r2SCAN gives Y₂MnSi₂ (space group C2/m) a net magnetic moment μ of 0.00 μB/atom.

r2SCAN+U+V (U and V by linear response) gives AgCrSe₂ (silver chromium diselenide) (space group R3m) (element: Cr) a highest r2SCAN+U+V on-site magnetic moment of 3.34 μ_B.

derived from G0W0 with the Bethe-Salpeter equation (from r2SCAN) gives CaInBr₃ (space group Cmcm) a computed absolute offset of the optical energy gap from 3.1 eV of 1.39 eV.

HSE06 gives TlFeO₂ (space group R32) a net magnetic moment μ of 0.00 μB/atom.

r2SCAN+U gives La2MgMnO6 (space group R-3) a maximum on-site magnetic moment of 2.57 μ_B, a magnetisation μ0M of 0.00 T and a min(E_non-FM) − EFM of -3 meV per magnetic atom.

In experiments on TlCl (CsCl type, Pm-3m), the shear modulus is 9.43 GPa (298 K, Hill average from single-crystal constants, ultrasonic pulse). In experiments on TlCl (Pm-3m), the Young's modulus is 25 GPa. r2SCAN+rVV10 predicts that TlCl (space group P213) has a modulus of rigidity (G) of 3 GPa and an E-modulus of 8 GPa.

r2SCAN gives MnRhP (space group P4/nmm) a volume per atom of 14.0 Å3/atom.

PBE gives ZrTaSi (space group I4/mmm) a volume per atom of 18.3 Å3/atom.

r2SCAN predicts that LiYb₂Cl₆ (space group P3̄1m) has a net magnetic moment μ of 0.11 μB/atom.

r2SCAN+rVV10 predicts that KScTe2 (space group P63/mmc) has a volume per atom of 32.0 Å3/atom.

HSEsol gives Zn₄AsPI₂ (space group I4̄) a net magnetic moment μ of 0.00 μB/atom.

HSE06 predicts that Sb₆O₁₃ (space group Imm2) has a computed direct gap Eg^dir of 3.66 eV.

r2SCANh gives KMn₄AsS₃ (space group Amm2) a maximum on-site magnetic moment of 4.11 μ_B, a magnetisation μ0M of 0.00 T and a min(E_non-FM) − EFM of -369 meV per magnetic atom.

In experiments on CuCN (phase not stated), the density is 2.9 g/cm³ (given as specific gravity). r2SCAN predicts that CuCN (space group P63mc) has a ρ of 4.20 g/cm³, an E_compound − E_competing phases of 430 meV/atom and an E_coh of 5.01 eV per atom.

r2SCAN predicts that CePd2BiSb (space group P4/nmm) has a volume per atom of 23.8 Å3/atom.

DD-RSH-CAM predicts that BeCO3 (space group P3121) has a computed energy band gap of 11.11 eV.